First-principles data

In the lab, Bi2O3 (α (bismite), P21/c) shows a formation enthalpy of -573.9 kJ/mol (298 K). We ran r²SCAN+D3(BJ) on Bi2O3 [Fd-3m] and found that its formation energy from the elements is -1.3 eV per atom. We ran SevenNet-l3i5 (machine-learned potential) on BaCaTi2O6 [Pmm2] and found that its formation energy from the elements is -3.1 eV per atom. We ran GGA-PBEsol on In3Ga2AlSb6 [P3m1] and found that its formation energy from the elements is -0.1 eV per atom. When HfCo2GeSi4 [Pm] is calculated with SevenNet-0 (machine-learned potential), the formation energy from the elements is -0.4 eV per atom.